When the C_Al defect in the topmost plane of the Al-terminated (100) surface of NiAl (off-site relaxation of C) is calculated with rev-vdW-DF2, the height of C above the clean surface's top atoms is 0.57 Å, the displacement of C from the lattice site is 2.39 Å, the distance from C to the nearest Al is 1.95 Å, the distance from C to the nearest Ni is 2.13 Å, the Bader charge of C is -2.20 e and the largest displacement of a host atom is 0.30 Å.